Calculated properties

[PBEsol] Cu2MnGeSe4 (I-42m): N(E) within ~0.4 eV of EF = 0.227 states/eV per atom, DOS spin polarization near EF = 12.11 %, largest local magnetic moment (spin contribution) = 4.029 Bohr magnetons
[AM05] Ba1 Ge2 Pd1 (R-3m), neutral vacancy on the Pd sublattice (VPd), 52-atom supercell: N(E) within ~0.4 eV of EF = 0.338 states/eV per atom
[PBEsol] Co8Fe4Si3Ge (Pm-3m): N(E) within ~0.4 eV of EF = 1.175 states/eV per atom, DOS spin polarization near EF = -67.80 %, largest local magnetic moment (spin contribution) = 2.678 Bohr magnetons, MCA energy (positive for easy-axis anisotropy) = 0.000 meV per atom, magnetocrystalline anisotropy energy density (positive for an easy axis) = 0.000 MJ/m³, orbital part of the moment on the most strongly magnetic element = 0.069 Bohr magnetons
[r2SCAN+SOC] SrPt5Sb (P-1): N(E) within ~0.4 eV of EF = 0.615 states/eV per atom
[PBEsol] Ir2 Nb4 V1 Zr1 (P-4m2): N(E) within ~0.4 eV of EF = 0.792 states/eV per atom, ΔH_mix relative to ZrNb5Ir2 (P-4m2) and ZrV5Ir2 (P-4m2) = 13.28 meV per atom
[HSEsol] La3 Pd4 Zn4 (C2/m), substitutional Ge on the Zn site (GeZn), 1 in every 12 substituted: N(E) within ~0.4 eV of EF = 0.443 states/eV per atom
[PBEsol] Mo2 Nb1 Ti1 (Fm-3m), neutral vacancy on the Nb sublattice (VNb), 32-atom supercell: N(E) within ~0.4 eV of EF = 1.049 states/eV per atom
[r2SCAN] In5 Se8 (I-4m2), neutral vacancy on the Se sublattice (VSe) (3-fold site), 26-atom supercell (remark: doubtful: the average over energy may be far from the value at the Fermi level itself, and can even change the other way): N(E) within ~0.4 eV of EF = 0.105 states/eV per atom
[rev-vdW-DF2] La1 Pd6 Sc1 (P4/mmm), neutral Sc-on-La antisite (ScLa), 32-atom supercell: N(E) within ~0.4 eV of EF = 0.568 states/eV per atom
[PBEsol] Al6 Co3 Rh1 Ru2 (P1), substitutional Mn on the Co site (MnCo) (site 1 of 3), 1 in every 9 substituted: N(E) within ~0.4 eV of EF = 0.399 states/eV per atom, DOS spin polarization near EF = -10.08 %, net μ_spin per cell = 3.317 Bohr magnetons, largest local magnetic moment (spin contribution) = 2.779 Bohr magnetons
[r2SCAN-L] Ga1 Se2 Te1 Y4 (P2/m): N(E) within ~0.4 eV of EF = 0.372 states/eV per atom
[PBEsol] Li2 Na2 O4 Pt1 (Cm) (remark: doubtful: a missing or small moment may come from starting with too little spin, or none): N(E) within ~0.4 eV of EF = 0.731 states/eV per atom
[optPBE-vdW] Co1 Ge2 La2 (C2/m): N(E) within ~0.4 eV of EF = 0.839 states/eV per atom
[PBEsol] Fe8 V4 Y1 (I4/mmm): N(E) within ~0.4 eV of EF = 1.184 states/eV per atom, DOS spin polarization near EF = -4.68 %, largest local magnetic moment (spin contribution) = 1.316 Bohr magnetons
[r2SCAN+rVV10] Fe1 Si1 Ti1 (Pnma), neutral vacancy on the Fe sublattice (VFe), 24-atom supercell: N(E) within ~0.4 eV of EF = 0.537 states/eV per atom
[r2SCAN+rVV10] Al1 Rh3 (P4/mbm): N(E) within ~0.4 eV of EF = 0.789 states/eV per atom
[PBEsol] ordered Hf2Ge0.5Si0.5 (I422), neutral vacancy on the Ge sublattice (VGe), 24-atom supercell: N(E) within ~0.4 eV of EF = 0.559 states/eV per atom
[r2SCAN+SOC] tantalum heminitride (P-31m), substitutional F on the N site (FN) (site 1 of 2), 1 in every 9 substituted: N(E) within ~0.4 eV of EF = 0.412 states/eV per atom
[optB88-vdW] Nb1 Ti1 Zn4 (F-43m): N(E) within ~0.4 eV of EF = 0.994 states/eV per atom
[WC] Ru2Ni3CuAl6 (P4mm), neutral Cu-on-Ru antisite (site 2 of 2), 48-atom cell: N(E) within ~0.4 eV of EF = 0.374 states/eV per atom
[GFN1-xTB (tight binding)] Nb1 S2 Se6 W3 (Imm2), neutral vacancy on the Se sublattice (VSe) (site 1 of 3), 24-atom supercell: N(E) within ~0.4 eV of EF = 0.219 states/eV per atom
[HSE06] B2 Ca3 Pt6 Si1 (C2/m), neutral vacancy on the Ca sublattice (VCa) (20-fold site), 36-atom supercell: N(E) within ~0.4 eV of EF = 0.250 states/eV per atom
[HSE06] Hf1 S2 Se2 V1, substitutional Bi on the vanadium site (Bi(V)) in a sheet, 1 in every 6 substituted: N(E) within ~0.4 eV of EF = 0.119 states/eV per atom, DOS spin polarization near EF = 13.03 %, net μ_spin per cell = 4.243 Bohr magnetons, largest local magnetic moment (spin contribution) = 1.244 Bohr magnetons
[r2SCAN] Au1 Pd2 Sn1 (P4/mmm), substitutional Cd on the Sn site (CdSn), 1 in every 8 substituted: N(E) within ~0.4 eV of EF = 0.418 states/eV per atom
[HSE06] C1 Ge5 Si5 Sn1 (Pmm2), neutral vacancy on the Sn sublattice (VSn), 48-atom supercell: N(E) within ~0.4 eV of EF = 0.069 states/eV per atom
[r2SCAN] C2 Ge1 Si4 (Cm), neutral vacancy on the Si sublattice (VSi) (site 6 of 8), 42-atom supercell: N(E) within ~0.4 eV of EF = 0.164 states/eV per atom
[optB88-vdW] Sr3Mg2Au4Ga2 (P-3m1): N(E) within ~0.4 eV of EF = 0.520 states/eV per atom
[r2SCAN+D3(BJ)+SOC] Ga1 Sc3 Zn2 (P4/mmm), neutral vacancy on the Sc sublattice (VSc) (next to 4 Ga and 4 Zn), 24-atom supercell: N(E) within ~0.4 eV of EF = 0.700 states/eV per atom
[r2SCAN+rVV10] Mo3 N4 Ta2 W1 (P4mm), substitutional C on the N site (CN) (site 2 of 4), 1 in every 16 substituted: N(E) within ~0.4 eV of EF = 0.281 states/eV per atom
[r2SCAN+rVV10+SOC] Ru5AuGa6 (Immm): N(E) within ~0.4 eV of EF = 0.426 states/eV per atom
[HSE06] Ge1 Rh2 Si1 Sr2 (P4mm), substitutional Ca on the Sr site (CaSr) (next to 4 Rh and 4 Si), 1 in every 8 substituted: N(E) within ~0.4 eV of EF = 0.407 states/eV per atom
[PBEsol] F8 In1 Pd2 (C2/m): N(E) within ~0.4 eV of EF = 0.239 states/eV per atom